Compound	Space group	Theory	Result
LuCuMn₂O₄	P-3m1, #164	r2SCAN+U	density 6.18 g cm⁻³; energy above the convex hull of competing phases 70 meV per atom
Ca2Ge2O6(O2)	P1	DFT (r2SCAN)	density 3.60 g cm⁻³; cohesive energy 4.93 eV atom⁻¹
MgRu₂Se₅	Pca2₁, #29	r2SCAN+rVV10	density 6.80 g cm⁻³; energy above the convex hull of competing phases 100 meV per atom; cohesive energy 4.27 eV atom⁻¹
InTiIrO₅	P-1, #2	r2SCAN+U	density 7.84 g cm⁻³; energy above the convex hull of competing phases 110 meV per atom
GaSi	C2221	DFT (r2SCAN)	density 4.05 g cm⁻³; energy above the convex hull of competing phases 46 meV per atom; cohesive energy 3.71 eV atom⁻¹; DOS at the Fermi level 0.15 per eV per atom
Ti₆FeC₇	R-3, #148	DFT (r2SCAN)	density 5.13 g cm⁻³; energy above the convex hull of competing phases 136 meV per atom; cohesive energy 6.85 eV atom⁻¹; DOS at the Fermi level 0.22 per eV per atom
K₂Ba₂SCl₄	P2₁/c, #14	DFT (r2SCAN)	density 3.19 g cm⁻³; energy above the convex hull of competing phases 29 meV per atom; cohesive energy 4.04 eV atom⁻¹
FeSb₃O₆	R3c, #161	r2SCAN+U+rVV10	density 4.63 g cm⁻³; energy above the convex hull of competing phases 114 meV per atom
CuGe₂Sb₂	P3m1, #156	r2SCAN+rVV10	density 6.53 g cm⁻³; energy above the convex hull of competing phases 41 meV per atom; cohesive energy 3.53 eV atom⁻¹; DOS at the Fermi level 0.23 per eV per atom
Li₄Mg₂ZnNb₂S₉	C2/m, #12	DFT (r2SCAN)	density 3.31 g cm⁻³; cohesive energy 4.09 eV atom⁻¹
YScTiO5	Pbam	DFT (r2SCAN)	density 4.51 g cm⁻³; cohesive energy 7.03 eV atom⁻¹
PtSc₂S₄	P-1, #2	r2SCAN+rVV10	density 4.83 g cm⁻³; energy above the convex hull of competing phases 63 meV per atom; cohesive energy 5.50 eV atom⁻¹
SrScAlTiO₆	Pc, #7	DFT (r2SCAN)	density 4.75 g cm⁻³; cohesive energy 6.52 eV atom⁻¹
HfFe₃Co₈Ga₄	R-3m, #166	DFT (r2SCAN)	density 9.53 g cm⁻³; energy above the convex hull of competing phases 34 meV per atom; cohesive energy 4.62 eV atom⁻¹; DOS at the Fermi level 0.41 per eV per atom
LiSr₂LaBe₂(CO₃)₆	C2, #5	DFT (r2SCAN)	density 3.38 g cm⁻³; energy above the convex hull of competing phases 54 meV per atom; cohesive energy 6.02 eV atom⁻¹
AuGaHfO₃	Pbca, #61	DFT (r2SCAN)	density 10.75 g cm⁻³; energy above the convex hull of competing phases 86 meV per atom; cohesive energy 5.95 eV atom⁻¹; DOS at the Fermi level 0.04 per eV per atom